Compound & Case & Functional & Remark & Mean E$_{seg}$ per antisite atom (vs. substitutional site in bulk TiSi$_2$, negative = bound) [eV] \\
\hline
Ti substituting for Si at the asymmetric 82° grain boundary (-1 3 -2)/(-1 0 1) in C54 TiSi2 & lowest arrangement found, 2.48 antisite atoms per nm², with a the shortest axis and c the longest & r2SCAN meta-GGA & not checked against measurements & -1.84 \\